Calculated properties

At the HSE06 ΔSCF level, an O atom (bonded to 2 Hf at 1.93 to 1.96 Å with an angle of 121°; 5.2 Å from the defect's centre; 0.3 Å into the monoclinic HfO2 from the interface) at interstitial H (charge -1; 1.3 Å into the amorphous SiO2 from the interface) in a stack of monoclinic HfO2(001)/amorphous SiO2 stack (remark: atoms' shifts narrowly missed their lab check; one small model of the interface) shows a ΔBE of O 1s (reference: mean line inside monoclinic HfO2, defect absent) of -1.08 eV.

At the PBEsol level, the [001]-oriented step edge on the (110) face of RuAl [No. 221] (unreconstructed single-layer step, vicinal (320) surface, terrace width 10.5 Å, most stable edge termination in PBEsol at mid-range chemical potentials, lowest-coordinated atom 8-fold Al, excess of 0.5 Al atoms per period relative to bulk plus terraces, for the 8-fold coordinated Al atom (cutoff 3.09 Å)) shows an outward relaxation perpendicular to the vicinal surface relative to the bulk-terminated position of -0.13 Å and an average relative bond-length change Δd/d_bulk of -2.2 %.